First-principles data

The In recoil in InGaAs₂ (CuAu-ordered zinc blende, PKA bonded to 4 As, 144-atom supercell, 0 K, recoil along [1 0.68 -0.52], 62° from the nearest bond direction, impact parameter 1.3 Å to the As atom 4.7 Å ahead, single trajectory at E_PKA = 10.9 eV) was studied in r2SCAN (remark: not checked against measurements), where its max. PE over trajectory frames (perfect lattice taken as zero) equals 8.50 eV.
A Si–F defect pair (Si_Y–F_O) in cubic yttrium(III) oxide (#206) (lowest-energy configuration for each charge state) was studied in HSE06 (remark: the supercell may bias an open shell's anisotropy; not checked against measurements), where its minimum dE_f/dε over defect orientations for biaxial tensile strain in the (001) plane, q = -1, EF at the VBM equals -98 meV/%, its maximum dE_f/dε over defect orientations for biaxial tensile strain in the (001) plane, q = -1, EF at the VBM equals -10 meV/%, its strain derivative of the defect formation energy for uniaxial stress along [110] (tensile strain positive), charge state -1, EF at the VBM, minimum over defect orientations equals -75 meV/% and its strain coefficient of the formation energy (tension positive) for uniaxial loading along [110] with free lateral relaxation, most positive over orientations, charge -1, Fermi level at EV equals 47 meV/%.
Within TASK, interstitial H near the interface of ZrO₂/SiO₂ on Si(001) (in amorphous ZrO₂, 1.0 Å away from interface 3, the second interface between SiO₂ and ZrO₂, in charge state +1 bonded to 1 O, in charge state -1 to 2 Zr) (remark: one site in one model; not converged with the cell's size; its depth differs with its charge; the same calculation in HSE06 missed its lab check) is found to have a +1/-1 trap level above the silicon valence band edge of 0.09 eV.
the aqueous cleavage of the Si-O bond of Si(C2H5)(CH3)2-OSiH3 (a cluster model of a silylated oxide or low-k film) by F⁻ (3 further explicit waters, etchant at 1 mol/L, associative path) was studied in ωB97M-V/SMD//B3LYP-D4 (remark: this method missed its lab check), where its free energy of activation ΔG_act (25 °C, max. rise from reactants or any prior minimum) equals 88.9 kJ mol⁻¹, its base-10 logarithm of the per-bond Eyring rate in s⁻¹ at 25 °C and an etchant concentration of 1 mol L⁻¹ equals -2.8 and its log k2 (Eyring, per bond, k2 in M⁻¹ s⁻¹, 25 °C, infinite dilution) equals -2.8.
MgO(111) after fluorination, with 13.1 bridging F/nm², plus 4.4 HF/nm² adsorbed (lateral cell area of 0.92 nm²) was studied in r2SCAN+rVV10 (remark: a rebuilt layer, which a real surface needn't reach; from a provisional projection), where its avg. F-Mg ICOHP (added F bonded to 4 Mg, ≥1 of them over 0.6 Å above it) equals -1.04 eV and its avg. F-Mg ICOBI bond order (added F bonded to 4 Mg, ≥1 of them over 0.6 Å above it) equals 0.08.
Within LAK on r2SCAN geometries, ZnTe (F-43m) with As on 1.56% of the Te sites (2.8×10²⁰ cm⁻³) (periodic array of neutral dopants, at the undoped r2SCAN+rVV10 lattice, no spin-orbit coupling) (remark: not checked against measurements) is found to have an rms hole–defect scattering matrix element of the dopant multiplied by supercell volume Ω, for q = 0.45 Å⁻¹ at 0.14 eV from the valence band maximum of 30 eV Å³.
A neutral Mg atom on Al's site in clean (112̄0) AlN (periodic cell with a 1.07 nm² cross section) was studied in r2SCAN+rVV10 (remark: this method missed its lab check), where its segregation energy from the fifth atomic layer to the surface layer, negative if favorable equals -1.28 eV, its segregation energy from the fifth atomic layer to the second atomic layer (negative if favourable) equals -0.30 eV and its segregation energy from the fifth atomic layer to the fourth atomic layer (negative if favourable) equals -0.13 eV.
Within LAK on r2SCAN geometries, an O atom (bonded to 1 In and 2 Ga; 2.78 Å from the defect) at an O vacancy holding one H (charge -1; as H on metal; the missing O was bonded to 1 In and 2 Ga; nearest metals Ga at 1.7 Å, In at 1.8 Å, Ga at 2.2 Å, Ga at 3.2 Å and Ga at 3.3 Å) in amorphous In-Ga oxide (In:Ga = 1:5) (remark: such values missed their lab check; a learned potential made the glass; metals trap two of the electrons, and in HSE06 such forms are almost never as stable as charge +1) is found to have a C_Q(¹⁷O) of 5.65 MHz.
The etch step (*Si)3Si(CH3) + HCl(g) → (*Si)3SiCl + CH4(g) (HCl replacing CH3) on CH₃-terminated Si(111) (one CH₃ per top-layer Si) (periodic slab with a lateral area of 1.15 nm²) was studied in HSE06-D3(BJ)//r2SCAN+rVV10 (remark: its k-points omit Γ, so the gap may be too wide), where its slab LUMO energy vs. vacuum after reaction, with any gas-phase product removed equals -2.85 eV.
Within DD-PBE0 on HSE06 geometries, Cd at the Si position in 4H-carborundum (4H polytype, charge +1, spin 3/2, on the hexagonal site of Si, about C3v symmetry, nucleus: Si with 4 C at 1.86 to 1.89 Å, 1.86 Å from the atom with the most spin, mean of 6 alike) (remark: the isotropic part lacks core polarization) is found to have a ²⁹Si isotropic hyperfine coupling constant of 7.37 MHz and an anisotropic ²⁹Si hyperfine constant b (A∥ = a + 2b) of -0.40 MHz.
Within BEEF-vdW + harmonic transition-state theory on rescaled rev-vdW-DF2 geometries and vibrations, inward diffusion of B at the stepped Ir(211) surface (1.4 B atoms/nm², from its most stable site on the surface to that up to 2.15 Å deep) (remark: not checked against measurements; the saddle leads to a state with a displaced host atom) is found to have a log₁₀(k/s⁻¹) at 200 °C of -4.5, a log₁₀(k/s⁻¹) at 300 °C of -1.4 and a log₁₀(k/s⁻¹) at 400 °C of 0.7.
Within rev-vdW-DF2, SiHI2 adsorbed on Si-terminated TaSi2(10-12) precovered with 6.5 I per nm² (1.53 nm² cell) (remark: the surface itself rearranges; the layer rearranges into a higher form than its reference, and a lower one may exist; the search may have missed a lower arrangement of the layer) is found to have a Bader charge on the adsorbate (net) of -0.10 e, a ΔΦ_ads of -0.05 eV and a maximum harmonic vibrational wavenumber of the adsorbate of 2108 1/cm.
A surface Hf atom (bonded to 6 O, and to O of the adsorbate; 1.1 Å below the adsorbate-free surface's top heavy atom) beside intact adsorbed MeOH on hydroxylated monoclinic HfO2(001), with 7.6 bridging OH per nm² (coverage 0.95 per nm²) was studied in PBEsol ΔSCF on r2SCAN+rVV10 geometries (remark: its lab check passed, but had no case like this; less sure for a transition metal in a compound), where its Hf 4f7/2 BE shift from the substrate signal equals 0.06 eV.
Within B3LYP-D4/C-PCM, the second transition state of aqueous H₃PO₄ etching of the Si–O bond in Si(CH₃)(OH)₂–OSiH₃ (cluster model of low-k SiCOH) (1 further explicit water, etchant at 1 mol/L, associative path; at this point: Si-O breaks) is found to have a d(Si–O) for the bond to the leaving group of 2.251 Å and an unsigned wavenumber of the imaginary mode of 61 1/cm.
Within LAK ΔSCF on r2SCAN geometries, an O atom (neighbours Ga at 1.93 Å (which has 5 O), Zn at 1.97 Å (4 O), Ga at 1.98 Å (4 O), Zn at 2.08 Å (4 O); 2.44 Å from the defect) at interstitial H (charge -1; as H on metal; nearest metals Zn at 1.7 Å, Ga at 1.7 Å, Ga at 2.8 Å, Ga at 3.0 Å and Ga at 3.4 Å) in amorphous Ga-Zn oxide (Ga:Zn = 2:1) (remark: not checked against measurements; a learned potential made the glass; usually not the lowest form at this charge; without the cell's charged background, about 0.2 eV higher per unit of positive charge) is found to have a ΔEB(O 1s) with respect to the pristine-film O average of -0.19 eV.
Within HSE06, a Cu–Zn defect pair (Cuᵢ–Zn_Al) in alpha-aluminium oxide (#167) (charge +1, spin 1/2, about C1 symmetry, nucleus: Zn with 6 O at 1.93 to 2.13 Å and 1 Cu at 2.18 Å, part of the defect, 2.18 Å from the atom with the most spin) is found to have a CQ(⁶⁷Zn) of -2.50 MHz, an asymmetry parameter of the electric-field-gradient (EFG) tensor of 0.43, a Voronoi spin population of the atom of -0.004 electrons, a s-orbital spin population in the atom's PAW sphere of -0.002 electrons and a p-orbital spin population in the atom's PAW sphere of -0.002 electrons.
Within r2SCAN-D4/SMD//B3LYP-D4, the aqueous oxidation of the Si-Si bond of SiH2-Si on an edge of a ten-atom cage cut from silicon and capped with H, as on a (100) face (a cluster model of silicon) by H2O2 with F⁻ (3 further explicit waters, etchant at 1 mol/L, its parts already together, multistep oxidation) (remark: this method missed its lab check) is found to have a ΔGRC relative to isolated reactants (T = 25 °C) of 23.2 kJ mol⁻¹, a first transition-state Gibbs energy referenced to infinitely separated reactants (silicon–oxygen bond formation and 2 hydrogen transfers, 25 °C) of 61.9 kJ mol⁻¹, a G_rel of the intermediate (adduct, 25 °C, separated reactants as reference) of 63.1 kJ mol⁻¹, a TS2 free energy relative to the sum of the isolated reactants (Si-O forms as Si-Si and O-O break with H transfer, T = 25 °C) of 63.1 kJ mol⁻¹ and a Gibbs energy ΔG of the post-reactive complex relative to the reactants at infinite separation (25 °C) of -440.7 kJ mol⁻¹.
A Ga atom (neighbours O at 1.84, 1.86 and 1.87 Å; nearest metal Zn at 2.92 Å; 1.92 Å from the defect) with the most spin in its sphere at an O vacancy holding one H (charge 0; as H on metal; the missing O was bonded to 1 In and 2 Ga; nearest metals Ga at 1.7 Å, Ga at 1.9 Å, In at 2.4 Å, Ga at 3.4 Å and Zn at 3.5 Å) in amorphous phase of In-Ga-Zn-O with 1:4:1 cation stoichiometry was studied in HSE06 on r2SCAN geometries (remark: not checked against measurements; a learned potential made the glass; it may ionize in a larger cell; this method's Ga and In couplings were 30 to 70% too small in two measured radicals; the isotropic part lacks core polarization; this form is never the stable one in HSE06), where its isotropic component of the ⁶⁹Ga hyperfine coupling tensor equals 3087 MHz, its gallium-69 principal hyperfine value of least magnitude equals 3010 MHz, its principal value of A(⁶⁹Ga) with the second-largest magnitude equals 3011 MHz and its largest-magnitude principal component of the gallium-69 hyperfine interaction equals 3241 MHz.
Within rev-vdW-DF2, an ordered monolayer of the sulfonic acid C8H18O3S (R-SO3H → RSO3* + H*, R = octyl, H* on a surface anion) on adsorbate-free rutile-type TiO₂(110) (2-molecule cell, 5.23 molecules/nm²) (remark: this kind of calculation missed its lab check; sensitive to the slab's thickness; such tilts were far too large; not every molecule is bonded to the surface; protons moved, so the layer isn't quite the equation's product) is found to have an avg. tail tilt vs. surface normal of 21.5 degrees.
The reaction Nb-O + HCl → Nb-Cl + H-O of one molecule with one Nb-O bond in Nb₂O₅ (amorphous) (one bond chosen as representative, 1.94 Å long, coordination 7 O at the attacked Nb and 2 Nb at the leaving O, angle at that O 166°) was studied in r2SCAN+rVV10 (remark: this method missed its lab check on reaction energies; a learned potential made the glass; other bonds change too; the search is unsure in glasses with a metal; the molecule falls apart with no barrier; the attacked bond doesn't fully break), where its reaction energy relative to the gas-phase molecule and the pristine glass (negative = exothermic) equals -0.03 eV.
the gas-phase silylation reaction WBr₅ + SiHCl₃ → W(SiCl₃)Br₄ + HBr was studied in transition-state theory with Eckart tunneling on ωB97M-V//ωB97X-D3(BJ) (remark: not checked against measurements; strong spin-orbit coupling is left out), where its log10 k at 100 °C (high-pressure limit, k in cm³ molecule⁻¹ s⁻¹) equals -33.5, its log10 k at 200 °C (high-pressure limit, k in cm³ molecule⁻¹ s⁻¹) equals -29.7, its log10 k at 300 °C (high-pressure limit, k in cm³ molecule⁻¹ s⁻¹) equals -27.2 and its log10 k at 400 °C (high-pressure limit, k in cm³ molecule⁻¹ s⁻¹) equals -25.4.
Hf on Al's site next to Y on Al's site in wurtzite AlN (P63mc) (charge 0, spin 1/2, about C1 symmetry, nucleus: N with 3 Al at 1.87 to 1.89 Å and 1 Hf at 2.10 Å, 2.1 Å from the atom with the most spin) was studied in HSE06, where its principal component of A(¹⁴N) with the smallest absolute value equals 9.72 MHz, its principal component of A(¹⁴N) with the second-largest magnitude equals 9.82 MHz, its ¹⁴N HFC tensor principal value of greatest magnitude equals 14.6 MHz and its core spin-polarisation contribution to the ¹⁴N Fermi contact term equals -1.22 MHz.
A vacancy–P defect pair (V_Ge–P_Ge) in zincblende SiGe (chemically ordered alloy, total spin moment of 0 μ_B in the +1 charge state and 1 μ_B in the 0 charge state, with the 0 state in a metastable geometry) was studied in r2SCAN + one-dimensional multiphonon theory with HSE06 coupling (remark: the same atoms are lower as another defect; such values missed their lab check badly, and real capture can be far faster), where its direct non-radiative multiphonon capture cross-section for holes at 300 K, defect initially in charge state 0 equals 1.1e-14 cm².
A Zn atom (bonded to 5 O; 3.79 Å from the defect) at an O vacancy (charge +2; the missing O was bonded to 2 In and 2 Zn; nearest metals Zn at 2.1 Å, Zn at 2.3 Å, In at 2.4 Å, In at 2.4 Å and Zn at 2.8 Å) in amorphous InZnO_x (In/Zn = 1/2) was studied in HSE06 on r2SCAN geometries (remark: such values missed their lab check; a learned potential made the glass; includes a lasting rearrangement of the glass), where its ⁶⁷Zn NQCC (C_Q) equals 18.0 MHz.
InAs (F-43m) with N on 3.12% of the As sites (5.6×10²⁰ cm⁻³) (periodic array of neutral dopants, at the undoped r2SCAN+rVV10 lattice, no spin-orbit coupling) was studied in HSE06 on r2SCAN geometries (remark: not checked against measurements), where its ΔE of the lowest split CBM level (doped minus undoped) equals -0.304 eV, its unfolded spectral weight of the lowest component of the split conduction band minimum equals 85 %, its energy of the second-lowest split conduction-band-edge level in the doped crystal relative to the undoped edge equals 0.946 eV and its spectral weight of the second-lowest level of the split conduction band edge equals 10 %.
Co at the Hf position in hafnium(IV) silicate (#141) (charge -1, spin 2, about C2v symmetry, nucleus: O with 1 Si at 1.63 Å, 1 Co at 2.03 Å and 1 Hf at 2.23 Å, 2.03 Å from the atom with the most spin, mean of 2 alike) was studied in HSE06 (remark: the sign means little, as η is near 1), where its ¹⁷O quadrupole coupling constant equals 3.16 MHz and its asymmetry parameter of the electric-field-gradient (EFG) tensor equals 0.98.
Within PBEsol on rescaled r2SCAN geometries, diffusion of interstitial F in vanadium disilicide (#180) (remark: not checked against measurements; reaching this path from the most stable site may cost more) is found to have a [001] migration barrier ΔE_mig without zero-point vibrational energy (ZPVE) of 0.45 eV and a diffusion barrier along [001] with r2SCAN zero-point correction of 0.43 eV.
The reaction Si-C + HBr → Si-Br + H-C of one molecule with one Si-C bond in H-free amorphous silicon oxycarbide with 9 at.% C (Si₄₂C₁₀O₆₄ model) (at one 1.89 Å bond picked as typical, with the attacked Si bonded to 2 O and 2 C, and the leaving C to 4 Si at angles of 82°, 112° and 120° to the bond, at the transition state) was studied in r2SCAN+rVV10 (remark: the glass is a bond-switching model), where its QTAIM charge of the attacked Si center equals 3.03 e, its Bader effective charge of the departing C atom equals -2.36 e, its AIM charge on the bromine atom from the reactant molecule equals -0.47 e and its AIM charge on the hydrogen atom being transferred equals 0.10 e.
Within r2SCAN molecular dynamics, the P recoil in indium monophosphide (#216) (4-fold coordinated by In, 144 atoms in the cell, 0 K, knock-on direction ≈3° from [1̄1̄1̄] and 3° from an outward bond vector, In atom 2.5 Å ahead and 0.1 Å off that line) (remark: not checked against measurements; may be off, as a trajectory didn't conserve energy well) is found to have a TDE for any surviving defect of 16.4 eV and an Ed (Frenkel defect, not necessarily of the primary knock-on atom) of 16.4 eV.
N on C's site next to S on C's site in C (Fd-3m) (charge 0, spin 1/2, about Cs symmetry, nucleus: C with 4 C at 1.53 to 1.57 Å, 2.89 Å from the atom with the most spin, mean of 2 alike) was studied in HSE06 (remark: this charge is never the stable one), where its A(¹³C) principal value (smallest in magnitude) equals 26.6 MHz, its ¹³C hyperfine principal value A2 (intermediate in magnitude) equals 27.3 MHz, its largest-magnitude principal component of the carbon-13 HFC tensor equals 28.1 MHz and its core-polarization contribution to the ¹³C isotropic hyperfine coupling constant equals 0.72 MHz.
wet-etch cleavage of the Si–Sb linkage in SiH₂(OH)–SbH₂ by NH₂O⁻ in aqueous solution, a cluster model for antimony-doped silicon (3 extra explicit H2O, [etchant] = 1 M, associative pathway) was studied in LC-ωPBE-D3(BJ)/SMD//B3LYP-D4 (remark: this method missed its lab check), where its Gibbs energy ΔG of the post-reactive complex relative to the reactants at infinite separation (25 °C) equals -75.2 kJ mol⁻¹.
Within LAK on r2SCAN geometries, an In atom (bonded to 5 O at 2.07 to 2.24 Å) in amorphous InZnO_x (In/Zn = 1/1) (pristine, quenched model 6) (remark: such values missed their lab check, which had only other elements; a learned potential made the glass) is found to have a ¹¹⁵In nuclear quadrupole coupling constant (C_Q) of -166 MHz.